Calculated properties

AlF₃ in the amorphous phase, reaction Al* + 3 F* + 3 HCl(g) → Al vacancy + AlCl3(g) + 3 HF(g) at a top Al atom (originally bonded to 5 F), surface area of 1.39 nm² per cell; r2SCAN+rVV10 (remark: this method missed its lab check on which materials etch; one site of one small amorphous model); overall ΔE per removed atom 5.06 eV
HfF4(100), reaction Hf* + 4 F* + 3 HI(g) → Hf vacancy + HfFI3(g) + 3 HF(g) at a top Hf atom (originally bonded to 6 F), 1.52 nm² cell; r2SCAN+rVV10 (remark: this method missed its lab check on which materials etch); overall ΔE per removed atom 4.62 eV
amorphous Al2O3 with 7.2 F per nm², reaction Al* + 3 F* + Hhfac(g) → Al vacancy + AlF2(hfac)(g) + HF(g) at a top Al atom (originally bonded to 2 O and 2 F), 1.11 nm² cell; RPBE//r2SCAN+rVV10 (remark: r2SCAN+rVV10 missed its lab check on which materials etch; one patch of a glass that a learned potential made; the surface is metastable, as it has a lower form); overall ΔE per removed atom 1.10 eV